RbOH·2H2O (space group I4mm, tetragonal) / r2SCAN+rVV10 / density 2.72 g/cm³ / energy above competing phases 15 meV/atom / cohesive energy 3.58 eV/atom